Calculated properties

Compound & System & Theory & Remark & ΔBE(Ga 2p) relative to the Ga mean in the defect-free film [eV] \\
\hline
amorphous InGaZnO4 (cooled at 270 K/ps) & Ga atom (neighbours O at 1.82, 1.83, 1.89 and 1.90 Å; nearest metal Ga at 2.81 Å), defect-free, quenched sample 6 & HSE06 ΔSCF on r2SCAN geometries & not checked against measurements; a learned potential made the glass & -0.02 \\